Calculated properties

hydroxylated monoclinic HfO2 (-111) facet with 2.3 terminal OH and 2.3 μ-OH groups per nm², surface O atom (bonded to 3 Hf, and to Si of the adsorbate; 1.3 Å below the adsorbate-free surface's top heavy atom) beside the adsorbed product of the step O-H* + SiPh(OMe)3 → O-SiPh(OMe)2* + MeOH, adsorbed at an areal density of 0.76/nm² by r2SCAN+rVV10 (remark: the product may have lower forms) -> shortest O–Hf bond length 2.22 angstrom, longest O–Hf bond length 2.30 angstrom, O–Si bond length to the adsorbate 1.80 angstrom